Computed values

| formula | space group | method | result |
|---|---|---|---|
| orthorhombic Ca3CrN4 | #62 | DFT (r2SCAN) | hole mass (along a) 1.1 m_e; hole mass (along b) 1.3 m_e; hole mass (along c) 7.9 m_e |
| orthorhombic GeNb5 | #65 | DFT (r2SCAN) | formation energy -0.19 eV/atom |
| monoclinic Pt3Rh3W2 | #6 | DFT (r2SCAN) | elastic constant (C11) 481 GPa; elastic constant (C12) 217 GPa; elastic constant (C13) 209 GPa; elastic constant (C22) 520 GPa; elastic constant (C23) 212 GPa; elastic constant (C33) 482 GPa |
| monoclinic As6Ca3HfZr2 | #12 | DFT (r2SCAN) | permittivity at 633 nm (ε1) 1.6; permittivity at 633 nm (ε2) 16 |
| tetragonal BeK2Se4Sn | #82 | r2SCAN+rVV10 shifted to the HSE06 gap | calculated onset above band gap 0.09 eV; onset of direct absorption at 10 per μm 3.27 eV; direct absorption at 589 nm 0.00 per μm; efficiency of an ideal solar cell 0.5 μm thick by direct absorption 8.1 % |
| orthorhombic Ga5Rh6Si | #71 | DFT (r2SCAN) | mean Bader basin volume (Rh) 16.1 Å³; mean Bader basin volume (Ga) 10.9 Å³; mean Bader basin volume (Si) 10.3 Å³ |
| Sr2(Se2O5)(SeO3) | P-1 | DFT (r2SCAN) | distance to the next valence band 0.01 eV |
| Na2BaCeF8 | I-4m2 | hybrid DFT (HSE06) | calculated band gap 4.71 eV |
| orthorhombic Al4IrPdSr2 | #38 | DFT (r2SCAN) | plasma frequency 3.87 eV; rms Fermi velocity 5.29 ×10⁵ m/s; resistivity times mean free path 18.6 ×10⁻¹⁶ Ω m²; lowest plasma frequency 2.90 eV; highest plasma frequency 4.60 eV; resistivity times mean free path along best axis 14.0 ×10⁻¹⁶ Ω m² |
| orthorhombic SbScZr2 | #63 | DFT (r2SCAN) | volume 23.5 Å³/atom |
| tetragonal MoPdTi2 | #123 | DFT (r2SCAN) | nearest neighbours (Ti–Mo) 2.69 Å; nearest neighbours (Ti–Pd) 2.77 Å |
| Y6Mg2C | C2/m | DFT (r2SCAN) | width of hyperbolic range 0.00 eV; mean interband ε2 from 800 to 2500 nm 33 |
| monoclinic BaGeLi2S2Se2 | #5 | DFT (r2SCAN) | electrons per atom (filled shells, Ba 5p) 6.0; band centre from the valence band top (filled shells, Ba 5p) -12.13 eV; electrons per atom (filled shells, Ge 4s) 1.2; band centre from the valence band top (filled shells, Ge 4s) -9.48 eV; electrons per atom (filled shells, Ge 4p) 2.2; electrons per atom (filled shells, Se 4p) 4.9 |
| rhombohedral ordered RbIn0.5Ga0.5F3 | #148 | DFT (r2SCAN) | electron effective mass 0.96 m_e |
| orthorhombic AgF8Na2Zr | #65 | DFT (r2SCAN) | energy above hull 53 meV/atom; cohesive energy 4.49 eV/atom; density 3.74 g/cm³ |
| tetragonal Mg3Zr | #129 | DFT (r2SCAN) | width of hyperbolic range 0.00 eV; mean interband ε2 from 800 to 2500 nm 68 |